{"compound": "BiSb3Se2Te4", "space_group": "R3m", "method": "r2SCAN+D3(BJ)", "remark": "doubtful: the gap is so narrow that the bands may be inverted", "hole effective mass mh* harmonically averaged over directions [m_0]": 0.115}
{"compound": "MnCo", "space_group": "Pmma", "system": "at 4 GPa", "method": "PET-OMAD-S (machine-learned potential)", "remark": "without LO-TO splitting", "highest optical phonon frequency at Γ [cm-1]": 315}
{"compound": "CaBi", "space_group": "P6_3/mmc", "system": "(0001) plane strained biaxially by +1.6%", "method": "HSE06", "remark": "doubtful: the k-points may have missed a band edge, or a crossing of bands", "computed bandgap [eV]": 0.2}
{"compound": "Be3HgTe4", "space_group": "P-43m", "system": "(110) plane strained biaxially by -1.5%", "method": "LDA", "V/N [A^3/atom]": 24}